DFT results

## (010)-oriented monoclinic Al2Ba3Ge4 surface (C2/m, no. 12), 8.7 Å film
PET-MAD-S 1.6+D3(BJ) (machine-learned potential) results
surface energy: 0.95 J/m2

## (11-20)-oriented hexagonal C2GeSZr4 surface (P-6m2, no. 187), 8.4 Å film
HSE results
remark: doubtful: it includes the strain energy of another functional's geometry
surface energy: 2.21 J/m2

## (11-20)-oriented hexagonal N4NbTa2Zr surface (P-6m2, no. 187), 6.0 Å film
GGA-PBEsol results
surface energy: 2.75 J/m2

## (110)-oriented tetragonal MgSe3Y2 surface (I4/mmm, no. 139), 11.2 Å film
r²SCAN+SOC results
remark: doubtful: it includes the strain energy of another functional's geometry
surface energy: 0.52 J/m2

## K3WS4 (I-43m), (001) surface, 19.0 Å film
MACE-MPA-0 (machine-learned potential) results
surface energy: 0.21 J/m2

## UFeSi (Pnma), (010) surface, 5.8 Å film
r²SCAN results
surface energy: 1.96 J/m2

## (100)-oriented orthorhombic AsNiS surface (Pca21, no. 29), 8.4 Å film
GGA-PBEsol results
surface energy: 0.58 J/m2

## MnGeO3 (C2/c), (001) surface, 5.2 Å film
HSE results
remark: not the ground state
surface energy: 0.85 J/m2